formula & system & functional & remark & result \\
\hline
CoCp2 adsorbed on bare anatase TiO2(101) & coverage 0.86 per nm², intact & r²SCAN+rVV10 & the gap nearly closes, so it's sensitive to the cell and method & minimum nonbonded H(ads)···Ti(surf) distance 3.09 Å; largest change in Co–C bond distance upon adsorption -0.094 Å; largest Δd(C-C) on adsorption 0.025 Å \\
Mo(C6H6)2 adsorbed on TiN(111) terminated by a complete O layer on the sites of the next N layer & molecular adsorption, coverage 1.08 nm⁻² & r²SCAN+rVV10 & an idealized termination & minimum nonbonded H(ads)···Ti(surf) distance 3.04 Å \\